formula  theory  W-Br distance (reacting bond in the first reactant) [Å]  W-Br Mayer bond order (reacting bond in the first reactant)  Hirshfeld charge on the W in the first reactant [e]
the gas-phase abstraction WBr5 + H → WBr4 + HBr  ωB97X-D3(BJ)  2.39  1.20  0.39